| Crystal | Space group | System | Method | Result |
|---|---|---|---|---|
| (100) InIr2U2 surface | P4/mbm, no. 127 | 11.4 Å thin film | rVV10 | magnetization M 0.7 μ_B/atom |
| (11-20) NiRu3 surface | P-6m2, no. 187 | 4.0 Å thin film | PBEsol | vacuum work function 4.5 eV |
| Al4Mg8Ca | C2/m, no. 12 | neutral magnesium vacancy (V_Mg) (12-fold site), simulation box of 26 atoms | TM | DOS within ~0.4 eV of E_F 0.421 states/eV per atom |
| LiZnCl3 | C2/m | neutral Zn vacancy, 30-atom cell | r2SCAN+D3(BJ) | average outward breathing displacement of the defect's nearest neighbours -0.303 Å; maximum host-atom displacement Δr_max 1.448 Å |